Simulation summary

r²SCAN with spin–orbit coupling gives holes in orthorhombic Cs2SiP2 (space group Ibam, No. 72) a S (300 K, doping 1e+18 cm⁻³) of 495 μV K⁻¹, a S (300 K, doping 1e+19 cm⁻³) of 300 μV K⁻¹, a S (300 K, doping 1e+20 cm⁻³) of 130 μV K⁻¹ and a S (300 K, doping 1e+21 cm⁻³) of 46 μV K⁻¹.
r²SCAN+U and HSE06 predicts that orthorhombic CaCoSnO4 (space group Imma, No. 74) has a low-frequency dielectric constant of 10.
r²SCAN gives cubic Fe2CoGe (space group F-43m, No. 216) a μ_Co of 1.34 Bohr magnetons and a μ_Ge of -0.05 Bohr magnetons.
r²SCAN predicts that orthorhombic RbTaWO6 (space group Ima2, No. 46) (temp. 300 K) has a lattice thermal conductivity along the a axis of 2.2 W m⁻¹ K⁻¹, a κL along b of 2.1 W m⁻¹ K⁻¹ and a c-axis lattice thermal conductivity of 1.7 W m⁻¹ K⁻¹.